AM05 predicts that Au_La⁰ (7-fold site) in Ag3Au2La4 (space group P-3m1) (36-site supercell, all Δμ = 0 relative to the elemental phases) (remark: doubtful: it includes the strain energy of another functional's geometry) has a formation energy of 0.48 eV.

DFT-LDA gives Ca_Ga⁰ in Ga4V2Ca (space group I4/mmm) (28-atom host supercell) a density of states within about 0.4 eV of the Fermi level of 0.778 states/eV per atom.

DFT-LDA predicts that In_Ag (site 1 of 3) in Ag9Mg2Sr (space group C2/m) (1 in every 27 substituted) has a density of states within about 0.4 eV of the Fermi level of 0.352 states/eV per atom.

MS-B86bl gives P_Si (site 1 of 9) in ordered Sn0.0625Ge0.375Si0.5625 (space group Pm) (1 in every 18 substituted) a theoretical gap between filled and empty levels of 0.000 eV.

MS-PBEl gives CsCl-type NpAs (110) (space group Pm-3m) (d_slab = 7.3 Å) a density of states within about 0.2 eV of the Fermi level of 2.833 states/eV per atom, a spin polarisation near the Fermi level of 93.07 % and a largest spin moment on one atom of 4.003 μB.

r2SCAN meta-GGA predicts that Al2Ag2Ba (100) (space group P4/nmm) (d_slab = 6.9 Å) has a surface energy of 0.75 J/m².

DFT (PBEsol) predicts that Ti_Y in YB6 (space group Pm-3m) (1 in every 8 substituted) has a density of states within about 0.4 eV of the Fermi level of 0.143 states/eV per atom.

r2SCAN meta-GGA predicts that Al3Cu2Ta3 (11-20) (space group P3m1) (d_slab = 10.9 Å) has a density of states within about 0.2 eV of the Fermi level of 0.477 states/eV per atom.